DFT results

According to DFT (LDA), wurtzite ZnS (P6$_{3}$mc) (+2.25% shear strain between [1-100] and [0001]) has a lowest optical phonon at the zone centre (negative if imaginary) of 68.05 cm⁻¹.

According to DFT-PBEsol, tetragonal Li$_{4}$OCl$_{2}$ (I4/mmm) has a lowest optical phonon at the zone centre (negative if imaginary) of 127.5 cm⁻¹, a mean electronic relative permittivity of 3.123, a long-wavelength refractive index (mean over directions) of 1.767 and a birefringence (extraordinary less ordinary index) of -0.006.

According to DFT-r2SCAN, Ir6SiGe (I-42m) (+2.25% uniaxial strain along [001], other dimensions held) (remark: without LO-TO splitting) has a highest zone-center phonon of 383 cm⁻¹.

According to PET-OMat-S (machine-learned potential), monoclinic CuInZrSe$_{3}$ (P2$_{1}$/m) has a bulk modulus of 32 GPa.

At the RS-DDH level, rhombohedral ordered Mg$_{0.75}$Zn$_{0.25}$Se (R$\bar{3}$m) (at 7.5 GPa) shows a calculated smallest direct gap of 2.417 eV.

According to HSE03, rhombohedral CoIr$_{3}$Sb$_{4}$Te$_{4}$ (R3) (+2.4% biaxial strain in the (0001) plane) has a calculated smallest direct gap of 1.225 eV.

According to DFT-HSE06, orthorhombic Ba$_{2}$BiSb$_{2}$ (Immm) has a formation energy of -0.96 eV per atom.

At the DFT-HSE06 level, rhombohedral NaYIn$_{2}$Cl$_{6}$ (R3) shows a lowest optical phonon at the zone centre (negative if imaginary) of 31.76 cm⁻¹.

According to DFT-r2SCAN, monoclinic ordered Cd$_{0.25}$Mg$_{0.75}$Se$_{0.5}$S$_{0.25}$Te$_{0.25}$ (Cm) has an electron effective mass of 0.22 electron masses.

According to DFT-HSE06, orthorhombic ordered Al$_{0.75}$Ga$_{0.25}$P$_{0.5}$As$_{0.5}$ (Amm2) (+1.6% uniaxial strain along [100]) has a calculated band gap of 1.96 eV.

At the RPA@r2SCAN level, cubic Ti$_{2}$WZn (Fm$\bar{3}$m) shows a formation energy of -0.03 eV per atom.

According to DFT-HSE06, NiCo2Sn2 (P-6m2) (remark: not the ground state) has a density of states within about 0.2 eV of the Fermi level of 0.284 states/eV per atom, a spin polarisation near the Fermi level of -36.05 % and a largest spin moment on one atom of 1.952 μB.

At the DFT-PBEsol level, cubic PtAg$_{3}$ (Pm$\bar{3}$m) (+1% uniaxial strain along [111]) (remark: without LO-TO splitting) shows a highest zone-center phonon of 188 cm⁻¹.

According to GW (G₀W₀@r2SCAN), tetragonal MgS (P4$_{2}$/mnm) has a calculated smallest direct gap of 5.404 eV.

According to DFT-PBEsol, rhombohedral Be$_{2}$Pb$_{5}$S$_{4}$Se$_{3}$ (R3m) has a formation energy of -0.40 eV per atom.

According to CAM-B3LYP, monoclinic ordered Cu$_{2}$HgSi$_{0.5}$Ge$_{0.5}$S$_{4}$ (Pm) (-0.5% uniaxial strain along [100]) has a calculated smallest direct gap of 4.285 eV.